At the HSE06 level, inverse Heusler Mn2CoGe [F-43m] (-2.25% biaxial strain in the (001) plane) (remark: doubtful: the run may have ended in a false, metastable or unconverged electronic or spin state) shows a density of states within about 0.2 eV of the Fermi level of 0.178 states/eV per atom, a spin polarisation near the Fermi level of 32.68 % and a largest spin moment on one atom of 3.845 μB.

According to r²SCAN+rVV10, HfNi2Zn [P4/mmm] has a density of states within about 0.2 eV of the Fermi level of 0.591 states/eV per atom and a mean Fermi velocity of 4.391 10⁵ m/s.

At the LDA level, NbMo2Te6 [P-6m2] shows a density of states within about 0.2 eV of the Fermi level of 0.394 states/eV per atom.

According to r²SCAN+rVV10, TaWIrPt5 [Amm2] (on the lattice of TaWIrCo5) has a density of states within about 0.2 eV of the Fermi level of 0.549 states/eV per atom.

At the MGGAC level, Sc5HfLi4 [P4/mmm] shows a density of states within about 0.2 eV of the Fermi level of 1.210 states/eV per atom.

At the PBEsol level, SrCu2GeSb2 [P-3m1] (+1% biaxial strain in the (0001) plane) shows a density of states within about 0.2 eV of the Fermi level of 0.151 states/eV per atom, an energy relative to the unstrained cell of 1.691 meV/atom and a mean in-plane stress, positive in tension of 1.224 GPa.

At the GAM level, Pb2HgSeTe2 [I4/mmm] shows a density of states within about 0.2 eV of the Fermi level of 0.282 states/eV per atom.

At the HSE06 level, DyAgSe2 [R-3m] (remark: doubtful: the run may have ended in a false, metastable or unconverged electronic or spin state) shows a density of states within about 0.2 eV of the Fermi level of 0.713 states/eV per atom and a spin polarisation near the Fermi level of -95.27 %.

At the PBEsol level, AgCu3Al6 [P3m1] (on the lattice of CoCu3Al6) shows a density of states within about 0.2 eV of the Fermi level of 0.233 states/eV per atom.

At the LDA level, Mg2Sc2Pt3 [R-3m] (+3% biaxial strain in the (0001) plane) shows a density of states within about 0.2 eV of the Fermi level of 0.573 states/eV per atom.

According to LDA, Hf2SnSe3Te3 [P3m1] (remark: doubtful: the average over energy may be far from the value at the Fermi level itself, and can even change the other way) has a density of states within about 0.2 eV of the Fermi level of 0.237 states/eV per atom.

At the r2SCAN level, Nb2Si3C5 [I-4m2] shows a density of states within about 0.2 eV of the Fermi level of 0.241 states/eV per atom.